Simulation summary

Crystal & Theory & Remark & Thermochemical threshold energy at 0 K [eV] \\
\hline
gas-phase ion-pair formation e⁻ + Zr(NEtMe)4 → Zr(NEtMe)3⁺ (rearranged) + NEtMe⁻ + e⁻ & B2GP-PLYP-D3(BJ)//ωB97X-D3(BJ) & not checked against measurements & 7.99 \\